First-principles data

1. 4H-SiC (P63mc), Al on Si's site next to a vacancy of Si, on the hexagonal site of Si and the quasi-cubic site of Si, net spin 3 μB at charge -2 and 2 μB at charge -3: DD-r²SCAN (remark: the spin is unsure; the pair isn't bound at some charges; such values missed their lab check) vertical emission energy if radiative (electron capture at charge -2) 0.25 eV, vertical photoionization energy (electron release from charge -3) 0.98 eV, vertical emission energy if radiative (hole capture at charge -3) 2.52 eV, vertical photoionization energy (hole release from charge -2) 3.26 eV
2. monoclinic Al7BN8 (Cm, #8), substitutional bismuth impurity at the boron site, ordered phase of the alloy: r2SCAN Bader charge of the Bi atom (defect charge +2) 1.95 e, Bader charge of the Bi atom (defect charge +1) 1.67 e, Bader charge of the Bi atom (defect charge 0) 1.49 e, Bader charge of the Bi atom (defect charge -2) 0.36 e